Simulation summary

compound & symmetry & functional & bulk elastic modulus [GPa] & measured \\
\hline
ScIrPdB2 & I-4m2 & MACE-MPA-0 (machine-learned potential) & 197 & - \\
IrCu₄Ag₄ & No. 139 & GGA-PBEsol & 159 & - \\
Cd3HgSe4 & R3m & r²SCAN & 51 & - \\
fcc Ti & - & r²SCAN & 112 & Ti (P63/mmc): bulk modulus 106.4 GPa (300 K) \\